DFT results

| Formula | Space group | System | Functional | Remark | Nonradiative electron capture barrier in the Marcus approximation, charge state +3 before capture [eV] | Classical barrier to hole trapping by the defect in charge state +2, from configuration-coordinate curves [eV] | non-radiative hole-capture barrier by Marcus theory, starting from charge state +2 [eV] |
|---|---|---|---|---|---|---|---|
| wurtzite GaN | P63mc, No. 186 | Fe interstitial, N↑ − N↓ equivalent to 5 μB at q = +3 and 4 μB at q = +2 | r2SCAN | one charge would lose its carrier to a band; such barriers missed their lab check, and real ones can be far lower | 1.80 | 0.19 | 0.19 |